Simulation summary

## TiIn (P-6m2, no. 187)
DFT-PBEsol results
DOS near EF (about ±0.2 eV): 1.309 states/eV per atom
Fermi-surface average of vF: 2.645 10⁵ m/s
near-EF spin polarization: -29.28 %
maximum site-projected spin moment: 0.314 μB